Computed values

r²SCAN predicts that interstitial O near the Ge(001)/GeO₂ interface (5.2 Å from interface 1 in a-GeO₂, coordinated by 1 Ge and 1 O in the 0 charge state and by 2 Ge in the -2 charge state) (remark: one site in one model; shallow levels aren't counted; the defect moves or rebonds away from this site; its depth differs with its charge) has a most stable charge state over the full Ge bandgap of -2 e.

TASK gives interstitial H near the interface of pseudomorphic Ge on Si(001) (0.0 Å into the Si from interface 1, bonded to 1 Ge + 1 Si at charge +1, bonded to 1 Si at charge -1) (remark: one site in one model; shallow levels aren't counted) a most stable charge state over the full Ge bandgap of -1 e.